Computed values

Ba4SnS5 in I4 was studied in r²SCAN+rVV10, where its ρ_calc equals 4.39 g/cc, its energy relative to competing phases equals 40 meV/atom and its atomization energy per atom equals 4.80 eV/atom.
KCuO in I4/mmm was studied in r²SCAN+U, where its ρ_calc equals 3.36 g/cc and its energy relative to competing phases equals -60 meV/atom. Measurements on KCuO (KAgO type, I-4m2) find a density of 3.27 g/cm³ (directly measured density).
Within DFT-r2SCAN, PdAl4Si in R-3m is found to have a ρ_calc of 3.84 g/cc, an energy relative to competing phases of 28 meV/atom, an atomization energy per atom of 4.16 eV/atom and a DOS(EF) of 0.30 per eV per atom.
Ga2Te3 in R-3c was studied in r²SCAN+rVV10, where its ρ_calc equals 6.31 g/cc, its energy relative to competing phases equals 217 meV/atom, its atomization energy per atom equals 2.88 eV/atom and its DOS(EF) equals 0.08 per eV per atom. Experiment gives Ga2Te3 (F-43m) a cohesive energy of 3.04 eV per atom (heats of formation). Experiment gives Ga2Te3 (cubic, F-43m) a density of 5.57 g/cm³ (298 K).
Mg4Co4Ge4H in P-42m was studied in DFT-r2SCAN, where its ρ_calc equals 5.61 g/cc, its atomization energy per atom equals 3.49 eV/atom and its DOS(EF) equals 0.293 per eV per atom.
α-CdCrO4 was studied in DFT-r2SCAN, where its ρ_calc equals 4.42 g/cc, its energy relative to competing phases equals -109 meV/atom and its atomization energy per atom equals 4.34 eV/atom. In experiments on it, the density is 4.5 g/cm³ (orthorhombic, 298 K).
Within OFR2, L12 MnNi3 is found to have a ρ_calc of 8.80 g/cc and a DOS(EF) of 0.70 per eV per atom.
ZrOTe in P4/nmm was studied in r²SCAN+D4, where its ρ_calc equals 6.44 g/cc and its energy relative to competing phases equals 30 meV/atom.